## the aqueous oxidation of the Si-Si bond of SiH(OH)-Si on an edge of a ten-atom cage cut from silicon and capped with H, as on a (100) face (a cluster model of silicon) by H2SO5, 3 further explicit waters, etchant at 1 mol/L, its parts already together, multistep oxidation
r2SCAN-D4/SMD//B3LYP-D4 results
remark: this method missed its lab check
Gibbs energy of activation at 25 °C taken as the largest increase from the reactants or any preceding minimum: 74.4 kJ/mol
log10 of the Eyring rate constant per bond (s⁻¹) at 25 °C and 1 M preassociated etchant: -0.2

## wet-etch step in which HF and H<sub>3</sub>O⁺ in water jointly break the Sc-O bond of the Sc<sub>2</sub>O<sub>3</sub> cluster model Sc(OH)F(H<sub>2</sub>O)-OSc(OH)<sub>2</sub>(H<sub>2</sub>O), 1 M pre-complexed etchant, +3 explicit H2O, new metal-ligand bond forms first
ωB97M-V/SMD//B3LYP-D4 results
remark: this method missed its lab check; another path, with a much lower barrier, may be taken instead; the metal has fewer neighbors than in many solids, so may react far more easily than its film; the metal may hold too few waters; ωB97M-V's barriers on metals are below measured ones; forms with a further bridge, which can be much lower, were left out
Gibbs energy of activation at 25 °C taken as the largest increase from the reactants or any preceding minimum: 43.9 kJ/mol
log10 of the Eyring rate constant per bond (s⁻¹) at 25 °C and 1 M preassociated etchant: 5.1

## breaking of the In-N bond in a cluster model of InN, In(NH<sub>2</sub>)<sub>2</sub>(NH<sub>3</sub>)-NHIn(NH<sub>2</sub>)<sub>2</sub>(NH<sub>3</sub>), on reaction with OH⁻ in the aqueous phase, with 3 extra water molecules treated explicitly, 1 mol L⁻¹ etchant, via hydrolysis
ωB97M-V/C-PCM//B3LYP-D4 results
remark: this method missed its lab check; the metal has fewer neighbors than in many solids, so may react far more easily than its film; the metal may hold too few waters; ωB97M-V's barriers on metals are below measured ones; forms with a further bridge, which can be much lower, were left out
Gibbs energy of activation at 25 °C taken as the largest increase from the reactants or any preceding minimum: 41.3 kJ/mol
per-bond log10 TST rate (rate in s⁻¹) for 1 M etchant at T = 25 °C: 5.6

## acid hydrolysis of the Si–N bond in the silicon nitride cluster model SiF3-NHSi(OH)3 by H3O⁺ in aqueous solution, microsolvated by 3 extra waters, 1 mol/L etchant, associative route
PBE0-D3(BJ)/SMD//B3LYP-D4 results
remark: this method missed its lab check; ωB97M-V's Si-N barriers are far below those from measured etch rates
Gibbs energy of activation at 25 °C taken as the largest increase from the reactants or any preceding minimum: 53.5 kJ/mol
per-bond log10 TST rate (rate in s⁻¹) for 1 M etchant at T = 25 °C: 3.4